cubic diindium trioxide, Zn atom occupying an In lattice site paired with a Zr atom occupying an In lattice site (Zn<sub>In</sub>–Zr<sub>In</sub>), charge +1, spin 1/2, on the In site with 6 O at a mean 2.19 Å and the In site with 6 O at a mean 2.19 Å, about C1 symmetry, nucleus: In with 6 O at 2.12 to 2.26 Å, 2.26 Å from the atom with the most spin; HSE06 (remark: the isotropic part lacks core polarization); ¹¹⁵In isotropic hyperfine constant: -61.0 MHz; b(¹¹⁵In) (A∥ = a + 2b): -2.33 MHz
zinc-blende InP (F-43m), Na on In's site, charge -1, spin 1/2, about C3v symmetry, nucleus: In with 4 P at 2.55 to 2.56 Å, 6.18 Å from the atom with the most spin, mean of 3 alike; DD-PBE0 on HSE06 geometries (remark: the isotropic part lacks core polarization); ¹¹⁵In isotropic hyperfine constant: -3.57 MHz; b(¹¹⁵In) (A∥ = a + 2b): 4.08 MHz